We ran HSE on Re on Mo's site beside O on Te's site in free-standing monolayer 2H-MoTe2 (remark: such sites, shapes and spins missed their lab check) and found that its distance from the O atom to its nearest neighbour, Mo (charge -1) is 2.04 Å and its Bader charge of the O atom (charge -1) is -1.10 e.